First-principles data

gas-phase dissociative ionization e⁻ + Ru(allyl)I(CO)2 → RuI(CO)2⁺ + allyl + 2 e⁻; PBE0-D3(BJ)//ωB97X-D3(BJ) (remark: not checked against measurements); thermodynamic energy threshold E$_{thr}$ at 0 K: 10.78 eV